Simulation summary

formula & symmetry & theory & HSE06 bulk modulus [GPa] & HSE06 shear modulus G [GPa] & E (HSE06) [GPa] & average sound velocity [km/s] & minimum single-crystal shear modulus G$_{min}$ [GPa] \\
\hline
TlAg$_2$GaSe$_4$ & I$\bar{4}$ & HSE06+D3 & 57 & 14 & 40 & 1.683 & 8.5 \\